Computed values

half-Heusler TiPtSb; DFT-r2SCAN; mean atomic volume: 20 Å^3/atom
K$_2$SrSn$_4$ in P2$_1$/m; DFT-r2SCAN; calculated bandgap: 0.8 eV
Na$_2$MoO$_3$(SeO$_3$) in P2$_1$3; r²SCAN+U; enthalpy of formation: -1.8 eV atom⁻¹
Ba$_2$Mn$_2$CuGaP$_4$ in P4$_2$/nmc; DFT-r2SCAN; mean atomic volume: 21 Å^3/atom
Ba$_3$Ti$_2$O$_7$ in Fmm2; the RPA on formation and cohesion (on PBEsol's orbitals) (remark: from hcp Ti); RPA formation energy: -3.27 eV atom⁻¹
Rb$_2$AgAu in Fm$\bar{3}$m; DFT-r2SCAN; calculated bandgap: 0.0 eV
PuP in Fm-3m; DFT-r2SCAN (remark: the magnetic order is undecided); maximum local magnetic moment: 4.69 Bohr magnetons; μ_0M_s: 1.24 T; magnitude of the spin polarisation of the Fermi-level density of states: 99 %; energy of the lowest non-ferromagnetic order relative to the ferromagnetic state: 3 meV per magnetic atom [measured: ordered moment = 0.77 μB (NaCl type, for Pu, neutron diffraction), saturation moment per atom = 0.25 μB (NaCl type, approximate)]
Mn$_5$Fe$_2$S$_8$ in Pm; DFT-r2SCAN; maximum local magnetic moment: 4.18 Bohr magnetons; μ_0M_s: 0.54 T; energy of the lowest non-ferromagnetic order relative to the ferromagnetic state: -335 meV per magnetic atom